Computed values

PET-OMAD-S (machine-learned potential) run on RuYNaH6 (space group F-43m), biaxially strained by -2.4% in the (111) plane, cell otherwise fixed finished: energy relative to the unstrained cell = 5.707 meV/atom, mean in-plane stress, positive in tension = -4.302 GPa